First-principles data

1. metathesis reaction AlH2F + SiH4 → AlH3 + SiH3F in the gas phase: transition-state theory with Eckart tunneling on ωB97M-V//ωB97X-D3(BJ) (remark: not checked against measurements) log10 rate constant (cm3 molecule-1 s-1, 100 °C, high-P limit) -20.6, log10 rate constant (cm3 molecule-1 s-1, 200 °C, high-P limit) -18.9, log10 rate constant (cm3 molecule-1 s-1, 300 °C, high-P limit) -17.8, log10 rate constant (cm3 molecule-1 s-1, 400 °C, high-P limit) -17.0
2. metathesis reaction Al(CH3)2Cl + SnCl4 → Al(CH3)Cl2 + Sn(CH3)Cl3 in the gas phase: transition-state theory with Eckart tunneling on ωB97M-V//ωB97X-D3(BJ) (remark: not checked against measurements; overstated, as the saddle lies below the reactants) log10 rate constant (cm3 molecule-1 s-1, 100 °C, high-P limit) -15.6, log10 rate constant (cm3 molecule-1 s-1, 200 °C, high-P limit) -15.5, log10 rate constant (cm3 molecule-1 s-1, 300 °C, high-P limit) -15.4, log10 rate constant (cm3 molecule-1 s-1, 400 °C, high-P limit) -15.3
3. oxidative addition reaction [Ir(cod)(acac)] + SiH2Cl2 → [IrH(SiHCl2)(cod)(acac)] in the gas phase, acac: acetylacetonate, cod: 1,5-cyclooctadiene: transition-state theory with Eckart tunneling on ωB97M-V//ωB97X-D3(BJ) (remark: this method missed its lab check on rates; overstated, as the saddle lies below the reactants; may be far slower at low pressure) log10 rate constant (cm3 molecule-1 s-1, 100 °C, high-P limit) -16.5, log10 rate constant (cm3 molecule-1 s-1, 200 °C, high-P limit) -16.4, log10 rate constant (cm3 molecule-1 s-1, 300 °C, high-P limit) -16.3, log10 rate constant (cm3 molecule-1 s-1, 400 °C, high-P limit) -16.2
4. gas-phase reaction TaHBr4 + H2 → TaH2Br3 + HBr: transition-state theory with Eckart tunneling on PW6B95-D3(BJ)//ωB97X-D3(BJ) (remark: the same calculation in ωB97M-V missed its lab check on rates) log10 rate constant (cm3 molecule-1 s-1, 100 °C, high-P limit) -30.4, log10 rate constant (cm3 molecule-1 s-1, 200 °C, high-P limit) -26.4, log10 rate constant (cm3 molecule-1 s-1, 300 °C, high-P limit) -23.8, log10 rate constant (cm3 molecule-1 s-1, 400 °C, high-P limit) -21.9
5. metathesis reaction WH2(O)F2 + SiH4 → WH3(O)F + SiH3F in the gas phase: transition-state theory with Eckart tunneling on r2SCAN-D4//ωB97X-D3(BJ) (ωB97X-V for some structures) (remark: not checked against measurements) log10 rate constant (cm3 molecule-1 s-1, 100 °C, high-P limit) -19.0, log10 rate constant (cm3 molecule-1 s-1, 200 °C, high-P limit) -17.8, log10 rate constant (cm3 molecule-1 s-1, 300 °C, high-P limit) -17.0, log10 rate constant (cm3 molecule-1 s-1, 400 °C, high-P limit) -16.5
6. gas-phase reaction ZrCl2I2 + HI → ZrClI3 + HCl: transition-state theory with Eckart tunneling on CCSD(T)//ωB97X-D3(BJ) (remark: the same calculation in ωB97M-V missed its lab check on rates; its basis overbinds saddles with such heavy atoms, so the barrier is probably too low) log10 rate constant (cm3 molecule-1 s-1, 100 °C, high-P limit) -18.5, log10 rate constant (cm3 molecule-1 s-1, 200 °C, high-P limit) -17.5, log10 rate constant (cm3 molecule-1 s-1, 300 °C, high-P limit) -16.7, log10 rate constant (cm3 molecule-1 s-1, 400 °C, high-P limit) -16.2
7. metathesis reaction VCl4 + Al(CH3)3 → V(CH3)Cl3 + Al(CH3)2Cl in the gas phase: transition-state theory with Eckart tunneling on r2SCAN-D4//ωB97X-D3(BJ) (remark: not checked against measurements; part of the path wasn't followed, so the barrier may be higher; overstated, as the saddle lies below the reactants) log10 rate constant (cm3 molecule-1 s-1, 100 °C, high-P limit) -12.6, log10 rate constant (cm3 molecule-1 s-1, 200 °C, high-P limit) -13.0, log10 rate constant (cm3 molecule-1 s-1, 300 °C, high-P limit) -13.2, log10 rate constant (cm3 molecule-1 s-1, 400 °C, high-P limit) -13.3
8. gas-phase abstraction Mo((CH3)3CN)2Cl2 + H → Mo(CH3C(CH2)(CH3)N)((CH3)3CN)Cl2 + H2: transition-state theory with Eckart tunneling on PBE0-D3(BJ)//ωB97X-D3(BJ) (remark: not checked against measurements) log10 rate constant (cm3 molecule-1 s-1, 100 °C, high-P limit) -14.7, log10 rate constant (cm3 molecule-1 s-1, 200 °C, high-P limit) -13.9, log10 rate constant (cm3 molecule-1 s-1, 300 °C, high-P limit) -13.3, log10 rate constant (cm3 molecule-1 s-1, 400 °C, high-P limit) -12.8